Pt5S (C2/m)
functional: WC
density of states N(E) averaged over approximately EF ± 0.2 eV: 0.849 states/eV per atom

Ba4Rh2AuZn (P-6m2)
functional: hybrid DFT (HSE06)
density of states N(E) averaged over approximately EF ± 0.2 eV: 0.628 states/eV per atom